Simulation summary

At the HSE06 level, VNiSi (No. 74) (lattice fixed to that of NbNiSi) shows an average DOS within approximately ±0.2 eV of the Fermi level of 0.537 states/eV per atom.
According to HSE06, Ca2GaSi3 (Pmm2) has an average DOS within approximately ±0.2 eV of the Fermi level of 0.342 states/eV per atom.
According to r2SCAN+rVV10, CoAuCu (No. 156) has an average DOS within approximately ±0.2 eV of the Fermi level of 0.663 states/eV per atom, an average Fermi velocity of 4.503 10⁵ m/s, a spin polarization near the Fermi level of -59.27 % and a highest spin magnetic moment among all atomic sites of 2.048 Bohr magnetons.
According to r2SCAN, SrCu2P (No. 119) has an average DOS within approximately ±0.2 eV of the Fermi level of 0.466 states/eV per atom, an average Fermi velocity of 4.015 10⁵ m/s, a direction-averaged ω_p of 3.442 eV, an ab-plane unscreened plasma frequency of 3.070 eV, a bare c-axis plasma frequency ω_p,c of 4.087 eV and an orientationally averaged ρλ figure of merit of 18.10 10⁻¹⁶ Ω m².
At the PBEsol level, Ca2PdAu (No. 38) shows an average DOS within approximately ±0.2 eV of the Fermi level of 0.413 states/eV per atom, an average Fermi velocity of 5.572 10⁵ m/s, an arithmetic mean of the Voigt and Reuss shear moduli of 23.02 GPa, a Hill-averaged Young's modulus of 60.46 GPa, a direction-averaged ω_p of 4.321 eV and an orientationally averaged ρλ figure of merit of 18.10 10⁻¹⁶ Ω m².
According to HSE06, Pt2Cu5Ni (No. 139) (remark: doubtful: the average over energy may be far from the value at the Fermi level itself, and can even change the other way) has an average DOS within approximately ±0.2 eV of the Fermi level of 0.360 states/eV per atom.
According to LDA (VWN), Ti2S2SeTe (No. 156) has an average DOS within approximately ±0.2 eV of the Fermi level of 0.406 states/eV per atom.
According to BLYP, MnRh2 (No. 12) (lattice fixed to that of MnPd2) has an average DOS within approximately ±0.2 eV of the Fermi level of 1.368 states/eV per atom, a spin polarization near the Fermi level of 38.06 % and a highest spin magnetic moment among all atomic sites of 3.441 Bohr magnetons.